Crystal & Space group & Method & Result & measured \\
\hline
Ni$_{8}$Si$_{2}$P & C2/m, monoclinic & r²SCAN & volumetric mass density 7.77 g/cm3; energy relative to competing phases 40 meV per atom; cohesive energy 4.98 eV atom⁻¹; density of states at the Fermi level 0.37 per eV per atom & - \\
Y2MgRh2 & Immm & r²SCAN & volumetric mass density 6.51 g/cm3; energy relative to competing phases 2 meV per atom; cohesive energy 4.91 eV atom⁻¹; density of states at the Fermi level 0.52 per eV per atom & - \\
gahnite (ZnAl$_{2}$O$_{4}$) & - & r2SCAN+rVV10 & volumetric mass density 4.65 g/cm3; energy relative to competing phases -65 meV per atom; cohesive energy 5.89 eV atom⁻¹ & density 4.55 g/cm³ (gahnite) \\
ZnGaAsS & R3m, rhombohedral & r²SCAN & volumetric mass density 4.72 g/cm3; energy relative to competing phases 41 meV per atom; cohesive energy 3.20 eV atom⁻¹ & - \\